{"compound": "AlB2N3", "space_group": "P63mc", "system": "at 8 GPa", "method": "DFT-PBEsol", "remark": "without LO-TO splitting", "highest optical phonon frequency at Γ [1/cm]": 1265}